Relaxed structures from a DFT study of Ta on Si's site at the Si core of the 30° Shockley partial in SiC (F-43m)

They can include metastable forms and reference structures, such as a clean host or a free molecule. Learned potentials proposed many of the starting structures, and made any amorphous part.

The defect in the dipole's cell (C288Si287Ta, net moment 1 μB), relaxed in r2SCAN:
576
Lattice="16.4965 -15.1155 0.7512 15.6266 15.1155 -0.6638 0 0 12.3218" pbc="T T T"
C 9.608 7.229 -0.272
Si 20.33 5.352 -0.17
C 20.319 7.228 -0.172
Si 11.403 7.852 -0.189
Si 22.086 7.867 -0.232
C 11.424 9.748 -0.17
C 16.844 2.197 -0.055
Si 13.268 2.825 -0.09
C 13.22 4.711 -0.142
C 18.568 4.715 -0.124
Si 14.999 5.338 -0.121
C 14.985 7.224 -0.133
Si 16.763 7.851 -0.128
C 16.771 9.737 -0.105
Si 13.22 10.368 -0.109
Si 18.547 10.363 -0.123
C 18.569 12.247 -0.071
Si 11.666 0.301 0.043
Si 16.929 0.311 0.032
C 13.27 12.261 -0.039
Si 15.07 12.897 -0.02
C 9.973 -0.363 0.116
Si 9.988 -2.25 0.23
Si 20.631 -2.19 0.182
C 22.521 -5.334 0.319
C 24.325 -2.761 0.335
Si 8.252 -4.812 0.366
Si 24.315 -4.686 0.388
C 8.273 -2.994 0.361
C 6.461 -5.388 0.453
Si 4.706 -2.233 0.548
Si 26.155 -2.189 0.649
C 4.736 -0.337 0.658
Si 3.05 0.319 0.743
C 31.687 -0.322 0.841
Si 29.936 0.316 0.891
C 3.239 2.21 0.913
C 26.323 -0.298 0.953
Si 5.061 2.821 0.975
C 24.837 2.283 1.064
Si 26.578 2.892 1.085
C 5.1 4.713 1.059
C 26.554 4.763 1.158
Si 6.907 5.318 1.19
Si 8.71 7.869 1.242
C 7.368 -0.501 1.26
C 8.784 2.145 1.318
C 10.524 4.702 1.329
Si 22.987 5.4 1.267
C 22.982 7.261 1.291
Si 10.565 2.809 1.386
Si 21.239 2.85 1.378
C 15.9 4.711 1.427
C 21.233 4.73 1.367
Si 12.313 5.333 1.382
Si 17.672 5.339 1.417
C 12.303 7.225 1.365
C 17.655 7.223 1.407
Si 14.091 7.85 1.405
Si 19.429 7.851 1.379
C 14.105 9.741 1.431
C 19.429 9.731 1.399
Si 15.892 10.368 1.446
C 23.097 -0.313 1.502
Si 24.745 0.507 1.54
C 14.176 2.195 1.474
C 19.497 2.203 1.462
Si 15.945 2.824 1.474
C 15.934 12.259 1.508
Si 17.721 12.894 1.496
C 12.522 -0.325 1.621
C 17.84 -0.319 1.586
Si 9.001 0.269 1.572
Si 14.277 0.309 1.585
Si 19.592 0.313 1.552
C 14.407 -12.902 1.687
Si 16.193 -12.271 1.669
C 16.235 -10.381 1.729
Si 18.023 -9.754 1.742
Si 16.222 -4.719 1.74
C 16.171 -2.834 1.691
Si 12.61 -2.209 1.708
Si 17.94 -2.206 1.687
Si 12.704 -9.732 1.772
C 12.695 -7.855 1.794
C 18.034 -7.864 1.766
Si 14.471 -7.228 1.764
Si 19.823 -7.24 1.802
C 14.447 -5.347 1.754
C 19.812 -5.348 1.783
Si 10.89 -4.731 1.816
Si 21.599 -4.718 1.832
C 10.854 -2.852 1.782
C 21.557 -2.826 1.768
Si 7.359 -2.302 1.841
Si 23.336 -2.176 1.789
C 23.416 -7.886 1.92
Si 9.139 -7.242 1.892
C 9.124 -5.378 1.909
C 25.221 -5.332 1.966
Si 5.574 -4.762 2.008
C 5.589 -2.892 2.037
Si 27.027 -4.734 2.112
Si 5.798 0.275 2.114
C 27.068 -2.838 2.187
Si 28.887 -2.221 2.26
C 2.191 -0.326 2.276
Si 0.446 0.315 2.325
C 29.034 -0.322 2.411
Si 27.308 0.321 2.496
C 5.989 2.153 2.506
C 27.375 2.226 2.635
Si 25.695 5.408 2.726
Si 7.817 2.745 2.782
Ta 23.915 2.855 2.791
C 7.813 4.664 2.767
C 23.893 4.878 2.823
Si 9.606 5.32 2.842
C 9.608 7.228 2.809
C 13.217 4.707 2.939
Si 20.333 5.352 2.916
C 14.986 7.224 2.948
C 20.322 7.23 2.908
Si 11.402 7.853 2.892
Si 22.09 7.871 2.852
C 11.421 9.75 2.913
C 11.48 2.184 2.968
C 16.849 2.197 3.026
C 22.035 2.169 2.967
Si 13.261 2.819 2.993
Si 18.604 2.832 3.004
C 18.57 4.715 2.957
Si 14.998 5.336 2.96
Si 16.765 7.852 2.952
C 16.777 9.74 2.975
Si 13.216 10.369 2.973
Si 18.557 10.367 2.957
C 13.261 12.263 3.044
C 18.601 12.258 3.007
C 15.187 -0.321 3.13
C 20.466 -0.334 3.123
Si 11.583 0.303 3.135
Si 16.937 0.311 3.112
Si 22.195 0.284 3.052
Si 15.06 12.896 3.062
C 17.063 -12.904 3.199
Si 13.54 -12.262 3.247
Si 18.861 -12.274 3.212
C 13.51 -2.839 3.247
Si 15.27 -2.205 3.219
C 9.789 -0.343 3.217
C 13.571 -10.375 3.3
C 18.908 -10.384 3.283
Si 20.705 -9.763 3.34
Si 15.354 -9.747 3.279
C 15.356 -7.862 3.302
Si 11.813 -7.225 3.347
Si 17.138 -7.235 3.303
C 11.789 -5.353 3.341
C 17.119 -5.35 3.29
Si 13.555 -4.719 3.295
Si 18.898 -4.725 3.307
C 18.847 -2.841 3.252
Si 9.944 -2.218 3.315
Si 20.617 -2.213 3.27
C 10.043 -7.854 3.406
C 20.722 -7.867 3.357
Si 22.517 -7.241 3.433
C 22.522 -5.332 3.4
C 24.329 -2.755 3.413
C 6.455 -5.373 3.534
Si 8.217 -4.733 3.452
Si 24.316 -4.685 3.469
C 8.179 -2.818 3.453
Si 4.768 -2.242 3.623
Si 26.176 -2.197 3.724
C 4.948 -0.349 3.714
Si 3.149 0.304 3.806
C 31.657 -0.323 3.927
C 26.409 -0.316 4.025
Si 29.912 0.317 3.984
Si 24.764 0.516 3.997
C 3.263 2.198 3.987
Si 5.076 2.81 4.048
C 5.106 4.708 4.132
Si 26.58 2.909 4.234
C 26.557 4.772 4.25
Si 6.909 5.317 4.267
Si 8.709 7.87 4.322
C 8.75 2.127 4.418
C 10.516 4.693 4.412
C 21.227 4.728 4.45
Si 22.978 5.404 4.398
C 12.301 7.222 4.445
C 22.978 7.264 4.38
C 24.832 2.298 4.495
Si 10.552 2.795 4.473
Si 21.222 2.847 4.524
C 15.9 4.71 4.507
Si 12.309 5.328 4.463
Si 17.672 5.338 4.498
C 17.655 7.222 4.487
Si 14.09 7.848 4.485
Si 19.427 7.85 4.46
C 14.106 9.74 4.509
C 19.427 9.728 4.482
Si 15.893 10.367 4.525
C 23.187 -0.283 4.599
Si 14.281 0.308 4.647
Si 19.576 0.312 4.648
C 14.178 2.195 4.552
C 19.484 2.201 4.56
Si 15.946 2.824 4.555
C 15.936 12.259 4.581
Si 17.724 12.895 4.567
Si 16.188 -12.269 4.75
C 12.529 -0.328 4.669
C 17.829 -0.322 4.671
C 14.399 -12.901 4.769
C 16.232 -10.38 4.81
Si 18.021 -9.751 4.823
C 18.034 -7.862 4.847
Si 14.471 -7.228 4.848
C 14.446 -5.346 4.837
Si 16.221 -4.72 4.823
C 10.855 -2.858 4.837
C 16.169 -2.836 4.774
C 21.571 -2.815 4.848
Si 12.61 -2.212 4.775
Si 17.936 -2.207 4.77
Si 8.929 0.262 4.824
Si 12.707 -9.728 4.861
C 12.695 -7.853 4.879
Si 19.824 -7.237 4.884
C 19.815 -5.344 4.864
Si 10.89 -4.735 4.883
Si 21.604 -4.711 4.913
Si 23.36 -2.158 4.88
C 23.417 -7.887 4.999
Si 9.137 -7.246 4.958
C 9.125 -5.383 4.954
C 25.219 -5.331 5.047
Si 5.571 -4.767 5.101
C 5.576 -2.901 5.149
Si 7.336 -2.295 5.103
Si 27.024 -4.73 5.196
C 27.06 -2.831 5.277
Si 28.879 -2.213 5.347
C 2.204 -0.324 5.32
Si 0.454 0.315 5.381
Si 5.722 0.292 5.367
C 29.003 -0.316 5.51
Si 27.252 0.337 5.599
C 5.957 2.178 5.604
C 7.34 -0.49 5.683
C 27.4 2.23 5.738
C 7.808 4.673 5.848
Si 25.657 5.394 5.815
Si 7.798 2.76 5.873
C 23.877 4.786 5.901
Si 9.604 5.322 5.923
C 9.608 7.229 5.889
Si 22.085 7.869 5.937
C 11.497 2.185 6.046
C 22.15 2.226 6.031
Si 23.875 2.923 5.957
C 13.22 4.711 6.019
C 18.565 4.714 6.04
Si 14.999 5.337 6.04
Si 20.328 5.352 6.001
C 14.985 7.224 6.028
C 20.318 7.228 5.99
Si 11.403 7.853 5.972
Si 16.763 7.851 6.032
C 11.424 9.75 5.991
Si 18.547 10.362 6.037
Si 22.245 0.34 6.114
C 16.841 2.196 6.111
Si 13.268 2.825 6.071
Si 18.595 2.831 6.093
C 16.771 9.737 6.056
Si 13.219 10.37 6.052
C 18.569 12.247 6.089
C 13.269 12.262 6.12
Si 15.069 12.897 6.14
C 15.17 -0.321 6.214
C 20.497 -0.306 6.185
Si 11.666 0.3 6.204
Si 16.927 0.31 6.196
C 17.067 -12.905 6.272
Si 13.548 -12.263 6.338
Si 18.865 -12.275 6.286
C 13.499 -2.837 6.329
C 18.855 -2.832 6.33
Si 15.262 -2.205 6.3
Si 20.627 -2.192 6.344
C 9.973 -0.364 6.277
C 13.574 -10.375 6.384
C 18.91 -10.385 6.358
Si 20.707 -9.767 6.416
Si 15.354 -9.746 6.362
C 15.359 -7.861 6.383
C 20.723 -7.87 6.436
Si 11.8 -7.228 6.43
Si 17.14 -7.233 6.384
C 11.776 -5.351 6.423
C 17.123 -5.347 6.37
Si 13.547 -4.718 6.376
Si 18.902 -4.719 6.387
Si 9.988 -2.251 6.391
C 10.023 -7.852 6.489
Si 22.517 -7.243 6.513
C 22.52 -5.335 6.481
Si 8.252 -4.813 6.527
C 8.273 -2.994 6.522
C 24.321 -2.761 6.497
C 6.461 -5.387 6.615
Si 24.313 -4.685 6.551
Si 4.706 -2.233 6.708
Si 26.148 -2.175 6.811
C 4.736 -0.337 6.819
Si 3.051 0.319 6.904
C 31.685 -0.322 7.001
C 26.303 -0.282 7.106
Si 29.933 0.317 7.052
C 3.24 2.21 7.073
Si 5.062 2.821 7.136
C 5.101 4.714 7.22
Si 26.528 2.897 7.298
C 26.547 4.766 7.327
C 7.368 -0.501 7.421
C 24.755 2.35 7.442
Si 6.907 5.319 7.351
Si 8.71 7.871 7.403
C 8.784 2.145 7.479
Si 10.565 2.809 7.547
C 10.524 4.702 7.49
C 21.23 4.732 7.529
Si 12.312 5.333 7.542
Si 22.985 5.4 7.456
C 12.303 7.226 7.525
C 22.979 7.263 7.457
Si 19.427 7.852 7.541
C 14.174 2.195 7.636
C 19.506 2.205 7.631
Si 15.943 2.824 7.638
Si 21.256 2.848 7.575
C 15.898 4.711 7.589
Si 17.67 5.34 7.58
C 17.654 7.224 7.568
Si 14.091 7.85 7.565
C 14.105 9.742 7.591
C 19.429 9.732 7.56
Si 15.892 10.368 7.607
C 17.841 -0.318 7.747
C 23.086 -0.309 7.654
Si 9.001 0.27 7.733
Si 14.277 0.309 7.747
Si 19.594 0.319 7.717
C 15.934 12.259 7.668
Si 17.721 12.894 7.656
Si 16.196 -12.271 7.831
Si 17.941 -2.204 7.848
C 12.522 -0.325 7.783
Si 24.726 0.525 7.753
C 14.413 -12.903 7.851
C 16.236 -10.381 7.891
Si 18.024 -9.753 7.904
Si 12.696 -9.734 7.939
C 18.035 -7.864 7.927
Si 14.469 -7.229 7.927
C 14.447 -5.347 7.915
C 19.812 -5.347 7.944
Si 16.222 -4.719 7.902
C 10.854 -2.853 7.943
C 16.172 -2.834 7.852
C 21.557 -2.823 7.928
Si 12.609 -2.209 7.869
C 12.692 -7.856 7.957
Si 19.823 -7.238 7.963
Si 10.888 -4.732 7.978
Si 21.599 -4.714 7.993
Si 7.359 -2.302 8.002
Si 23.333 -2.162 7.95
C 23.417 -7.886 8.082
Si 9.134 -7.243 8.057
C 9.124 -5.378 8.07
C 25.221 -5.33 8.126
Si 5.573 -4.76 8.17
C 5.588 -2.89 8.198
Si 27.026 -4.728 8.271
C 27.066 -2.831 8.345
Si 5.798 0.275 8.275
Si 28.886 -2.218 8.42
C 2.192 -0.326 8.436
Si 0.447 0.315 8.485
C 29.033 -0.322 8.571
Si 27.302 0.324 8.657
C 5.989 2.154 8.667
C 27.389 2.225 8.797
Si 7.817 2.745 8.943
C 7.814 4.664 8.927
Si 25.661 5.391 8.889
Si 23.883 2.959 8.979
C 23.873 4.808 8.975
Si 9.606 5.32 9.003
C 9.608 7.228 8.97
Si 22.089 7.875 9.013
C 11.479 2.184 9.129
C 22.16 2.229 9.105
C 13.216 4.708 9.1
C 18.569 4.717 9.118
Si 14.997 5.337 9.121
Si 20.333 5.354 9.076
C 14.985 7.225 9.109
C 20.32 7.233 9.069
Si 11.402 7.854 9.052
Si 16.764 7.853 9.113
C 16.776 9.741 9.136
C 11.421 9.752 9.072
Si 13.216 10.37 9.133
Si 18.556 10.368 9.118
Si 22.219 0.334 9.205
C 16.85 2.198 9.188
Si 13.26 2.82 9.154
Si 18.607 2.833 9.164
C 13.262 12.264 9.204
C 18.6 12.259 9.168
Si 15.06 12.896 9.222
C 15.189 -0.321 9.291
C 20.485 -0.309 9.283
Si 11.582 0.303 9.296
Si 16.94 0.312 9.274
C 17.068 -12.905 9.359
Si 13.541 -12.264 9.407
Si 18.863 -12.274 9.372
C 18.909 -10.383 9.444
Si 15.353 -9.747 9.44
C 13.51 -2.84 9.408
C 18.854 -2.832 9.413
Si 15.27 -2.205 9.38
Si 20.627 -2.194 9.429
C 9.789 -0.343 9.378
C 13.572 -10.376 9.461
Si 20.706 -9.762 9.5
C 15.357 -7.86 9.463
C 20.723 -7.865 9.517
Si 11.804 -7.232 9.509
Si 17.139 -7.232 9.464
C 11.786 -5.357 9.502
C 17.122 -5.347 9.451
Si 13.553 -4.721 9.456
Si 18.902 -4.718 9.467
Si 9.944 -2.218 9.476
C 10.032 -7.864 9.569
Si 22.518 -7.239 9.594
C 22.523 -5.329 9.56
Si 8.216 -4.732 9.614
Si 24.317 -4.679 9.629
C 8.178 -2.817 9.614
C 24.332 -2.749 9.572
C 6.453 -5.37 9.695
Si 4.768 -2.241 9.784
Si 26.18 -2.187 9.888
C 4.948 -0.349 9.875
Si 3.149 0.304 9.966
C 31.66 -0.324 10.087
Si 29.915 0.317 10.141
Si 24.777 0.524 10.11
C 3.264 2.198 10.148
C 26.425 -0.316 10.202
Si 5.077 2.81 10.209
C 5.106 4.709 10.293
Si 26.547 2.904 10.363
C 26.555 4.771 10.405
Si 6.909 5.318 10.428
C 24.789 2.346 10.461
Si 22.985 5.401 10.528
C 22.98 7.263 10.535
Si 8.71 7.871 10.483
C 8.75 2.127 10.579
Si 10.551 2.796 10.634
Si 21.256 2.85 10.642
C 10.516 4.693 10.573
C 21.23 4.733 10.607
Si 12.309 5.328 10.623
C 12.301 7.223 10.605
C 17.654 7.224 10.649
Si 14.09 7.849 10.646
Si 19.427 7.851 10.621
C 19.426 9.729 10.644
C 14.177 2.195 10.712
C 19.506 2.206 10.709
Si 15.946 2.825 10.714
C 15.899 4.711 10.668
Si 17.671 5.34 10.657
C 14.105 9.741 10.67
Si 15.892 10.368 10.686
C 15.936 12.259 10.742
Si 17.724 12.895 10.728
C 12.53 -0.328 10.83
C 17.836 -0.318 10.833
C 23.201 -0.271 10.761
Si 14.281 0.309 10.807
Si 19.587 0.319 10.805
C 14.41 -12.903 10.924
Si 16.193 -12.269 10.908
C 16.172 -2.834 10.935
Si 12.61 -2.212 10.936
Si 17.94 -2.203 10.93
C 16.235 -10.379 10.97
Si 12.701 -9.731 11.017
Si 18.022 -9.749 10.983
C 12.695 -7.853 11.039
C 18.035 -7.86 11.007
Si 14.47 -7.228 11.008
Si 19.825 -7.234 11.044
C 14.447 -5.346 10.998
C 19.817 -5.341 11.025
Si 10.89 -4.735 11.044
Si 16.222 -4.718 10.983
C 10.855 -2.858 10.998
C 21.575 -2.809 11.008
Si 23.364 -2.144 11.035
Si 8.929 0.262 10.985
Si 9.135 -7.245 11.116
C 9.125 -5.381 11.115
Si 21.606 -4.706 11.073
C 23.418 -7.886 11.16
C 25.22 -5.33 11.207
Si 5.57 -4.765 11.262
C 5.576 -2.9 11.311
Si 7.336 -2.295 11.264
Si 27.025 -4.731 11.356
C 27.064 -2.835 11.438
Si 28.882 -2.214 11.508
C 2.204 -0.324 11.481
Si 0.454 0.315 11.541
Si 5.721 0.292 11.529
C 29.014 -0.318 11.674
C 7.34 -0.489 11.844
Si 27.265 0.333 11.751
C 5.957 2.178 11.766
C 27.412 2.227 11.86
Si 7.798 2.76 12.034
Si 23.891 2.916 11.979
C 7.808 4.673 12.009
C 23.882 4.782 12.042
Si 25.661 5.393 11.962
Si 9.604 5.322 12.084
C 11.497 2.185 12.207
C 22.162 2.228 12.176
Si 18.6 2.833 12.238
C 20.505 -0.304 12.349
Si 22.255 0.342 12.264
C 17.067 -12.905 12.434
Si 18.865 -12.275 12.447
C 15.171 -0.32 12.374
Si 13.553 -12.264 12.48
C 13.576 -10.375 12.539
C 18.91 -10.385 12.519
Si 15.355 -9.746 12.52
C 15.359 -7.86 12.543
Si 17.14 -7.232 12.544
C 17.124 -5.346 12.531
Si 13.548 -4.718 12.536
Si 18.904 -4.718 12.547
C 13.5 -2.836 12.489
C 18.858 -2.831 12.491
Si 15.263 -2.204 12.46
Si 20.707 -9.767 12.577
C 10.025 -7.852 12.649
C 20.724 -7.869 12.596
Si 11.801 -7.227 12.589
C 11.777 -5.35 12.583
Si 22.517 -7.243 12.673
